According to r2SCAN+rVV10, a surface O atom (bonded to H and Zn, and to Cl of the adsorbate; 0.6 Å above the adsorbate-free surface's top heavy atom) beside intact adsorbed Cl2 on hydroxylated wurtzite ZnO(0001) with a bridging OH density of 5.6 × 10¹⁴ cm⁻² (coverage 0.92 × 10¹⁴ cm⁻²) (remark: the slab has an unscreened polarization field; partly dissociated, with a bond stretched by over 18%; at best metastable, as a reacted form is lower; a bond of the surface opens) has an internuclear distance of the oxygen-hydrogen bond of 0.97 angstrom, an internuclear distance of the oxygen-zinc bond of 2.09 angstrom and an O(surface)-Cl(adsorbate) bond distance of 1.94 angstrom. According to DD-RSH-CAM, Pd at an interstitial site in AlSb (remark: this charge state isn't settled) has a distance between Pd and its nearest neighbor Al in the +1 charge state of 2.54 angstrom. According to rev-vdW-DF2, the reaction NiCp2* → Ni(cyclo[CCHCHCHCH])(Cp)* + H* on Ni/Si-terminated NiSi(111) precovered with 5.2 Cl per nm² (1.54 nm² cell) (remark: this method missed its lab check on clean surfaces' barriers; the layer rearranges into a higher form than its reference, and a lower one may exist; the search may have missed a lower arrangement of the layer; any barrier to entering the layer is left out) has a TS energy vs. gas-phase reactant of -0.12 eV. According to LAK on r2SCAN geometries, the metal atom (of those within 4 Å) whose 1s level changes most at interstitial H (charge +1) in amorphous multicomponent oxide with In, Ga and Zn cations in a mole ratio of 3:1:1 (remark: such values missed their lab check; a learned potential made the glass) has a mean absolute ⁷¹Ga NQCC (C_Q) across 4 sites where that atom is Ga of 21.0 MHz, a ⁷¹Ga nuclear quadrupole coupling constant C_Q (smallest absolute value, 4 sites with Ga in that position) of 16.1 MHz, an absolute ⁷¹Ga C_Q (highest of 4 sites where that metal is Ga) of 26.6 MHz and a 1σ dispersion of the absolute quadrupole coupling constant C_Q of gallium-71 over 4 sites occupied by gallium of 4.3 MHz. At the HSE06 level, a Si dangling bond (backed by three O) with added OH near the interface of SiO2 on Si(001) (model 2) (within non-crystalline SiO2, 2.6 Å from interface no. 1) (remark: one site in one model; the site was built around H, so may be tight; a lower structure may be missing; its depth differs with its charge; not checked against measurements) shows a free-radical OH binding energy (positive for binding), total charge 0 unchanged of 5.90 eV, an Eb relative to an isolated OH radical (positive if bound), EF at midgap of Si of 5.90 eV and an energy released on binding a free OH radical, Fermi level at the conduction band minimum of Si of 5.90 eV. At the HISS level, an O vacancy defect near the interface of an amorphous SiO2 film with a β-Ga2O3(-201) substrate (5.8 Å deep in the a-SiO2 layer measured from interface 2, bonded to 2 Si) (remark: one site in one model; a metastable level in HSE06; not converged with the cell's size; the same calculation in HSE06 missed its lab check) shows a (+2/+1) CTL referenced to the VBM of β-Ga2O3 of 4.23 eV and a (+1/0) CTL referenced to the VBM of β-Ga2O3 of 2.73 eV. According to RPBE//rev-vdW-DF2, the reaction TaH(NH2)Cp2* → TaHCp2* + NH2* on N-terminated ε-TaN(10-11) (remark: an adsorbate's ring lies on the surface, and has nearly left its metal) has an activation barrier relative to the adsorbed reactant of 0.51 eV. At the r2SCAN on r2SCAN+rVV10 geometries level, a Cl atom (bonded to 3 W of the surface; one of 3 alike) of reacted NbCl5 (split into Cl2Nb (on W) and 3 × Cl (on W)) on bare W(110) (coverage 0.88 per nm²) (remark: other products may be lower) shows a Bader charge on Cl in the ground state of -0.65 e, a Bader charge on core-ionised Cl, counting the hole's positive charge of -0.14 e and an increase in the adsorbate's Bader electron population with the core hole (an overestimate of the charge transfer) of 0.60. According to RPBE on rescaled r2SCAN geometries, the Si-Ti pair (Si on Cu's site and Ti on Cu's site) in Cu (Fm-3m) (108-site supercell, 3.57 Å apart, on lattice sites 3.57 Å apart, sharing 4 host neighbours) (remark: the same calculation in r2SCAN missed its lab check on indium's pairs in Cu and Ag) has a binding energy Eb (positive values indicate an attractive interaction) of 0.000 eV. At the r2SCAN ΔSCF level, an In atom (with a share of the trapped electrons; neighbours O at 2.09, 2.10, 2.22 and 2.26 Å; nearest metal Ga at 2.68 Å; 2.65 Å from the defect) at interstitial H (charge -1; as a hydroxyl; nearest metals Ga at 2.4 Å, Zn at 2.4 Å, In at 2.7 Å, Ga at 3.0 Å and Ga at 3.0 Å) in amorphous In-Ga-Zn oxide (In:Ga:Zn = 1:3:2) (remark: not checked against measurements; a learned potential made the glass; metals trap two of the electrons, and in HSE06 such forms are almost never as stable as charge +1; without the cell's charged background, about 0.2 eV higher per unit of positive charge) shows a XPS chemical shift ΔEb of the In 3d level relative to its mean in the defect-free film of -0.54 eV. According to HSE06-D3(BJ)//r2SCAN+rVV10 with a CCSD(T) cluster correction, the reaction OH* + AcOH → OAc* + H2O (surface group's replacement) on α-cristobalite SiO2(101) surface with 4.9 single silanol groups/nm² (calculated in a cell of 1.63 square nanometers) (remark: not checked against measurements) has a reactant adsorption energy (negative if bound) of -0.94 eV, an overall reaction energy ΔE (isolated reactants → isolated products) of -0.08 eV, a reaction energy from isolated reactants to adsorbed products (before desorption) of -0.53 eV and a desorption energy of the gas-phase product of 0.45 eV. At the rev-vdW-DF2 level, SiCl-covered Rh(100) (1.16 nm² of surface per periodic cell) (remark: a forced packing, past saturation) shows a work function for an areal density of 12.0 adsorbates per nm² of 4.98 eV, a q_Bader per adsorbate (average, 12.0 nm⁻²) of 0.82 e, a work function for an areal density of 13.8 adsorbates per nm² of 4.58 eV and a q_Bader per adsorbate (average, 13.8 nm⁻²) of 0.82 e. At the r2SCAN+rVV10 level, Pca2₁ Hf0.5Zr0.5O2 with 12.5% Gd on cation sites, compensated by vacancies on 3.12% of O sites ((111) layer, 0% biaxial strain, one quasi-random Hf14Zr14Gd4O62 structure, lowest polarization-inversion path found with no constraint on the path, 32 formula units) (remark: 4f levels left out) shows a V/N_cation at the transition state of 34.41 Å³ and a calculated Eg (at the transition state) of 3.75 eV. According to r2SCAN molecular dynamics, a recoiling In atom in InP (F-43m) (one simulation of a primary knock-on atom with 4 bonds to phosphorus, 0 K cell of 144 atoms, launched with 11.9 eV roughly 3° off [111] and 3° from head-on toward a bonded neighbor, launch line passing 0.1 Å from the phosphorus atom 2.5 Å ahead) has an E_kin of the PKA at 834.96 fs of 0.02 eV. According to HISS, a Cd-for-Ga substitution complexed with a vacant Ga site in GaN (M_tot = 2 μ_B at q = 0, M_tot = 3 μ_B at q = -1, metastable state at q = 0) (remark: the same atoms are lower as another defect; may be a broken-symmetry spin state; the spin is unsure; such values missed their lab check) has a PL FWHM (0 K, hole capture, initial charge -1) of 0.43 eV. At the DD-PBE0 on HSE06 geometries level, Mn on Mg's site in MgO (Fm-3m) (charge +2, spin 3/2, about Oh symmetry, nucleus: O with 1 Mn at 1.93 Å and 5 Mg at 2.13 to 2.34 Å, 1.93 Å from the atom with the most spin, mean of 6 alike) shows a Fermi contact hyperfine coupling a_iso of ¹⁷O of -0.26 MHz, an anisotropic part b of the ¹⁷O hyperfine interaction (A∥ = a_iso + 2b) of 3.84 MHz, a ¹⁷O CQ of -4.63 MHz and a spin-up minus spin-down electron count in the atom's Voronoi cell of -0.013 electrons. At the CCSD(T)//ωB97X-D3(BJ) level, the gas-phase ion-pair formation e⁻ + Co(CO)(NO)(NCMe) → Co(CO)(NO)⁻ + MeCN⁺ + e⁻ (NCMe: acetonitrile) (remark: not checked against measurements; some of this molecule's thresholds have a large triples correction) shows a thermochemical threshold Eth(0 K) of 12.02 eV. At the TASK on r2SCAN+rVV10 geometries level, γ-InSe (R3m) with Cd on 2% of the In sites (3.4×10²⁰ cm⁻³) (bulk layered crystal, periodic array of neutral dopants, site beside 3 Se and 1 In (in its layer's upper half, along z), at the undoped r2SCAN+rVV10 lattice, site symmetry 3m, no spin-orbit coupling) (remark: not checked against measurements) shows a calculated bandgap of the undoped material of 1.487 eV. At the r2SCAN level, a Ga atom (bonded to 4 O; 2.85 Å from the defect) at interstitial H (charge +1; as a hydroxyl; nearest metals In at 2.4 Å, In at 2.6 Å, In at 2.7 Å, Ga at 2.8 Å and Ga at 2.8 Å) in amorphous multicomponent oxide with In, Ga and Zn cations in a mole ratio of 4:1:1 (remark: not checked against measurements; a learned potential made the glass; includes a lasting rearrangement of the glass; without the cell's charged background, about 0.2 eV higher per unit of positive charge; with the core hole its sign may differ) shows an initial-state Ga 1s binding energy relative to the average for gallium in the defect-free film of -0.10 eV and an initial-state Ga 1s core-level binding energy shift relative to the same atom in the defect-free structure of -0.33 eV. According to HSE06, an Al-for-Si substitution in zircon (ZrSiO4) (charge +1, spin 1, about C2 symmetry, nucleus: O with 1 Al at 1.79 Å and 2 Zr at 2.23 to 2.38 Å, with the most spin, mean of 2 alike) (remark: a lower, rearranged state exists) has a Fermi contact hyperfine coupling a_iso of ¹⁷O of -23.6 MHz, an anisotropic part b of the ¹⁷O hyperfine interaction (A∥ = a_iso + 2b) of -62.2 MHz, a ¹⁷O CQ of -14.4 MHz, a quadrupole asymmetry parameter of 0.18, a spin-up minus spin-down electron count in the atom's Voronoi cell of 0.849 electrons and a Ns↑ − Ns↓ in the atom's PAW sphere of 0.012 electrons. According to PBE0-D3(BJ)//ωB97X-D3(BJ), the gas-phase dissociation YCl2(NHtBu) → YCl(NHtBu) + Cl (remark: not checked against measurements) has a bond strength (BDE, 0 K) of 5.32 eV. According to r2SCAN, an O atom (bonded to 3 Ga at 1.83 to 1.87 Å) in amorphous oxide of In and Ga in the atomic ratio 1:2 (pristine, quenched model 7) (remark: such values missed their lab check; a learned potential made the glass) has a ¹⁷O quadrupolar coupling constant C_Q of 5.49 MHz and a η (EFG) of 0.24. According to HISS, V_Se with an added Cl in the near-interface region of amorphous HfO2 on a WSe2 monolayer (within 1L WSe2, 1.6 Å away from interface no. 1) (remark: one site in one model; its depth differs with its charge; the same calculation in HSE06 missed its lab check) has a thermodynamic charge transition level ε(+1/-1) relative to the valence band maximum of monolayer WSe2 of 1.07 eV and a thermodynamic charge transition level ε(-1/-2) relative to the valence band maximum of monolayer WSe2 of 1.13 eV. At the r2SCAN+rVV10//rev-vdW-DF2 level, the surface reaction Al(C2H5)3I* + ZrI3* → Al(C2H5)2I* + Zr(C2H5)I3* on Al-terminated D0_23-ZrAl3(110) (remark: the same calculation in rev-vdW-DF2 missed its lab check; a reactant or product has no intact minimum) shows an activation energy relative to the separately adsorbed reactants of 0.52 eV.